First-principles data

| Compound | Symmetry | System | Theory | Remark | Result |
|---|---|---|---|---|---|
| atomic Zn adlayer on Rh(111) | - | surface cell area 1.01 nm² | optB88-vdW//rev-vdW-DF2 | not checked against measurements; lies above a mixture of thinner and denser layers in rev-vdW-DF2 | E_ads per adsorbate at 4.0 nm⁻² (average, negative = bound) -1.72 eV; E_ads per adsorbate at 6.0 nm⁻² (average, negative = bound) -1.75 eV; E_ads per adsorbate at 7.9 nm⁻² (average, negative = bound) -1.76 eV; E_ads per adsorbate at 9.9 nm⁻² (average, negative = bound) -1.79 eV; E_ads per adsorbate at 11.9 nm⁻² (average, negative = bound) -1.80 eV; E_ads per adsorbate at 13.9 nm⁻² (average, negative = bound) -1.84 eV |
| (001)-oriented polar orthorhombic Hf0.5Zr0.5O2 (space group Pca2_1) between short-circuited (110)-oriented tungsten electrodes | - | 8 cation planes thick, ordered alloy, bcc W strained to fit the film, abrupt single-domain model, polarization counted from cubic fluorite, with 1/6 O removed for each outermost cation at its top interface, polarized toward the top interface | HSE06 band edges on the r2SCAN+rVV10 line-up | this method missed its lab check | Schottky barrier for electrons ΦBn (P away from the contact) 2.04 eV; electron barrier height for polarization directed toward the interface 2.18 eV; φBp at the interface where P points from the electrode into the film 3.74 eV; Schottky barrier for holes ΦBp (P toward the contact) 3.60 eV |
| gas-phase ion-pair formation e⁻ + HfF(NMe2) → Hf(NMe2)⁺ + F⁻ + e⁻ | - | - | CCSD(T)//ωB97X-D3(BJ) | not checked against measurements; spin-contaminated | thermochemical threshold at 0 K 9.49 eV |
| otherwise H-covered Si0.5Ge0.5(001)-2×1, strained to the lattice of Si (−2.0%) | - | reaction Ge2H6(g) → GeH3* + GeH3* (dissociative adsorption) at the two atoms of one dimer (bare Ge and bare Ge), 2.36 nm² cell | HSE06-D3(BJ)//r2SCAN+rVV10 | not checked against measurements; one random arrangement of the alloy | adsorption energy before reaction, E(adsorbed) − E(separated) -0.70 eV; ΔE_rxn from the separated reactants to the product, at the most favourable site found -2.36 eV |
| O_Se + V_Se (same atomic plane) in a free-standing 2H-WSe2 ML | - | - | r2SCAN+rVV10+SOC | such values missed their lab check | acceptor ionization energy (0/−) 1.24 eV; (0/−) defect level below the bottom of the conduction band 0.17 eV; vacuum-referenced (0/-1) charge transition level -3.85 eV |
| CH3C(CH)N adsorbed on the Si-terminated Mo3Si(110) surface | - | - | r2SCAN+rVV10//rev-vdW-DF2 | the same calculation in rev-vdW-DF2 missed its lab check | reaction energy to form it from the gases CH4, NH3 and H2 2.75 eV |
| aqueous [Ru(C4H13N3)(H2O)3]³⁺ | - | octahedral, doublet, ligand bound by 3 amine N; ligand, in any protonation state: diethylenetriamine | ωB97M-V/SMD//B3LYP-D4 with no outer waters | - | orbital energy of the HOMO -10.346 eV; lowest virtual orbital energy εL (possibly a diffuse state) -1.490 eV; continuum solvation energy -1773.0 kJ/mol; dipole moment about the center of mass 2.59 D |
| otherwise clean GaSb(110) | - | reaction CH3* → CH3(g) (desorption of a radical) at a surface Ga atom, a neighbouring Sb bears nothing, 1.58 nm² cell | rev-vdW-DF2//r2SCAN+rVV10 | not checked against measurements | E_des 1.65 eV |
| AsH3 adsorbed on bare C54-TiSi2(001) | - | coverage 0.64 per nm², intact | rev-vdW-DF2 | the thin slab distorts; the surface is metastable, as it has a lower form; at best metastable, as a reacted form is lower in r2SCAN+rVV10 | min. d(As–Ti), adsorbate As to surface Ti 2.68 Å |
| diamond (C) | - | interstitial H atom, charge +1, C1 but nearly C2 symmetry, local vibrational mode: the highest of 2, an asymmetric C-H-C stretch | RPBE at r2SCAN's lattice | rough, as the stretch pulls hard on its neighbours | harmonic frequency calculated in the 96-atom host supercell with one k-point 2874 cm-1 |
| Os | P6_3/mmc | O hopping between interstitial positions | r²SCAN | this method missed its lab check on diffusivities; reaching this path from the most stable site may cost more | 3D migration energy barrier Em without zero-point correction 2.33 eV; ZPE-corrected migration barrier for 3D diffusion 2.28 eV |
| MgO | - | vacancy–N complex (V_O–N_O), charge state +1 | r²SCAN | such values missed their lab check, which had only other elements; the frozen core may make Mg's shifts 10 to 20% too large | initial-state Mg 2p BE shift vs. the perfect crystal (avg. of 2 atoms, 1.6 Å from defect center) 0.11 eV; initial-state Mg 2p BE shift vs. the perfect crystal (avg. of 2 atoms, 2.6 Å from defect center) -0.19 eV; initial-state Mg 2p BE shift vs. the perfect crystal (avg. of 2 atoms, 2.7 Å from defect center) 0.75 eV; initial-state Mg 2p BE shift vs. the perfect crystal (avg. of 2 atoms, 3.3 Å from defect center) -0.01 eV; initial-state Mg 2p BE shift vs. the perfect crystal (avg. of 2 atoms, 3.5 Å from defect center) 0.76 eV |